* SrS (space group Fm-3m), on the lattice of CaS: PBEsol computed electronic band gap 1.77 eV; vs experimental value: unstrained SrS (face-centred cubic, Fm-3m): band gap 4.3 eV
* LuO$_{3}$Y (space group P3m1): HSE06 computed electronic band gap 5.79 eV
* CrVO4-type iron vanadate, shear strain of +1.5% between the [010] and [001] directions: PBEsol computed electronic band gap 0.00 eV; vs experimental value: unstrained FeVO4 (phase I, P-1): band gap 2.1 eV
* Ag$_{3}$Al$_{3}$Cu$_{4}$ (space group P3m1), (0001)-plane biaxial strain: +4.5%, cell clamped out of plane: r2SCAN computed electronic band gap 0.00 eV